Computed values

[HSE06+D3(BJ)] CuSe₂Cl (No. 14), free-standing 2D crystal, 2 monolayers: electron affinity = 4.78 eV
[HISS] SrNiF₆ (No. 166), (112̄0) face, t_film = 3.6 Å: calculated band gap = 5.24 eV
[PBEsol+DMFT] LaCoGeN (No. 129), (100) face, t_film = 5.7 Å: largest lasting moment of a d shell in the paramagnet = 0.640 μB, largest instantaneous moment of a d shell = 1.500 μB, mass enhancement of the quasiparticles = 1.864
[SOGGA] half-Heusler GdNiBi, neutral O at an interstitial site (Oᵢ), supercell size: 24 atoms: net spin moment of the cell = 56 μB, largest spin moment on one atom = 6.813 μB